Simulation summary

HSE06 on r²SCAN+rVV10 geometries run on 180° wall between polar domains on the (11-20) plane of wurtzite Zn0.917Cd0.083O, inversion domain boundary of armchair type, one random atomic arrangement on 240 sites, no configurational averaging (remark: not checked against measurements) finished: wall energy = 156 mJ/m², mean barrier for the wall to move one step, held flat = 129 mJ/m²